At the BEEF-vdW on rev-vdW-DF2 geometries level, an ordered monolayer of the phosphonic acid C10H6F17O3P (R-PO(OH)2 → RPO3* + H2, R = 1H,1H,2H,2H-perfluorodecyl) on bare Pt(111) (2.5 molecules per nm², 1 per cell) (remark: not checked against measurements) shows an energy change per molecule on reaction of the gas with the uncoated surface (negative if energy is released) of -0.11 eV and a bare-substrate work function of 5.92 eV.
At the r²SCAN+rVV10 on rev-vdW-DF2 geometries level, an ordered monolayer of the thiol C11H25NS (R-SH → RS* + H*, R = 11-aminoundecyl, H* on a surface anion) on clean (001) surface of monoclinic WO3 (Γ = 1.84 molecules nm⁻², 1/cell) (remark: not checked against measurements; protons moved, so the layer isn't quite the equation's product) shows an energy change per molecule on reaction of the gas with the uncoated surface (negative if energy is released) of -1.89 eV.